Crystal & Symmetry & System & Theory & Remark & net spin moment [Bohr magnetons per atom] \\
\hline
DyCd2 & P6/mmm & - & HSE & - & 1.5 \\
WIr & - & (110) film, about 8 Å thick ({100} on the underlying cubic axes), with Co for the outermost Ir & mBEEF & - & 0.3 \\
K2MnCl4Br2 & I4/mmm, tetragonal & (101) surface plane, 5.7 Å film & GGA-PBEsol & - & 0.3 \\
Mn2Al3Si2 & Cm, monoclinic & (010) surface plane, 4.5 Å film & r²SCAN & doubtful: the cell isn't fully relaxed & 0.7 \\
K2NiCl4 & I4/mmm & (100) surface, 11.8 Å film & HSE & doubtful: the cells may be in different spin or electronic states, so their differences needn't come from the stated change & 0.2 \\
Ti5Mn4Ru & P4/mmm, tetragonal & - & GGA-PBEsol & - & 0.2 \\
Co3Ag3Cu & R3m, rhombohedral & (11-20) surface plane, 6.7 Å film & LDA & - & 0.7 \\
Pt6Ni2Al & C2/m, monoclinic & (001) surface plane, 7.7 Å film & HSE & - & 0.5 \\
Ru2Rh2Co & Immm, orthorhombic & - & r²SCAN & - & 0.3 \\
Ni2AuCu & P4mm, tetragonal & (110) surface plane, 7.7 Å film & WC & - & 0.3 \\
CuMoO4-III & P-1 & - & HSEsol & not the ground state & 0.2 \\
IrCo2Pt & R-3m, rhombohedral & - & PBEsol+SOC & - & 1.0 \\
NaNiO2 & P21/c & (010) surface, 4.5 Å film & r²SCAN+rVV10 & - & 0.2 \\
Mn8GaGe3 & Amm2, orthorhombic & - & GGA-PBEsol & - & 1.2 \\
VBiO3 & Pnma, orthorhombic & - & LDA+U & - & 0.4 \\
MnFeGe & Pmmn, orthorhombic & (010) surface plane, 5.7 Å film & GGA-PBEsol & - & 1.7 \\